unsupported 8-cation-layer Hf₀.₅Zr₀.₅O₂ (112) slab cleaved from the tetragonal P42/nmc phase, indexed on a 3.6 × 3.6 × 5.2 Å cell, Hf and Zr in alternate planes, with 5 H2O taken up on each face per 37 Å² cell by r2SCAN+rVV10 (remark: not checked against measurements; it may have no barrier to the lower form; some molecules are loosely bound and turn easily; sensitive to the arrangement of H; only metastable) → Δd_1,2/d_bulk (cation layers counted from the higher-vacuum-level face) -3.5 %, Δd_2,3/d_bulk (cation layers counted from the higher-vacuum-level face) 6.3 %, Δd_3,4/d_bulk (cation layers counted from the higher-vacuum-level face) -2.1 %, Δd_4,5/d_bulk (cation layers counted from the higher-vacuum-level face) 4.1 %, Δd_5,6/d_bulk (cation layers counted from the higher-vacuum-level face) -2.7 %, Δd_6,7/d_bulk (cation layers counted from the higher-vacuum-level face) 5.3 %
slab model of the orthorhombic Pca21 HfO₂ (111) surface (free-standing, 2 cation layers), polar axis c, with 4 × (O replaced by 2 F) on each face per 45 Å² cell by r2SCAN+rVV10 (remark: not checked against measurements; it may have no barrier to the lower form; only metastable) → interlayer relaxation between cation layers 1 and 2 relative to the bulk (numbered from the positive polar surface) 5.6 %